Calculations on TiCo5Al4 (P4/mmm) with SevenNet-l3i5 (machine-learned potential) yield a shear modulus (Hill average) of 70.86 GPa, a Young's modulus (Hill average) of 186.5 GPa, an elastic constant C11 of 232.5 GPa, an elastic constant C12 of 139.0 GPa, an elastic constant C13 of 138.2 GPa and an elastic constant C33 of 225.5 GPa.
Calculations on MgCd3O4 (Pmmm) with TPSS yield a theoretical band gap of 0.00 eV.